In7S48Sb25 (Cm) (without spin polarization) was studied in HSE06+D3, where its volume equals 24.4 Å³ per atom. Hf12NbO32Sn3 (P1) was studied in DFT-r2SCAN, where its volume equals 12.2 Å³ per atom.